The (11-20) surface of Si2CGe (R3m) (10.1 Å film) was studied in BLYP (remark: doubtful: it includes the strain energy of another functional's geometry), where its surface energy σ equals -0.20 J/m2. Within PBE, the (001) facet of monoclinic As1 Co2 S2 Sb1 (No. 4) (film thickness 11.5 Å) is found to have a calculated minimum direct band gap of 0.322 eV. triclinic As1 H5 O10 P2 (No. 2) was studied in LDA, where its effective mass of electrons equals 1.19 m_0. Neutral sulfur on the molybdenum site (S_Mo) in a sheet of Mo1 S2 (with +1.5% equibiaxial in-plane strain applied to a 36-atom cell) was studied in PBE, where its ionization potential equals 5.58 eV.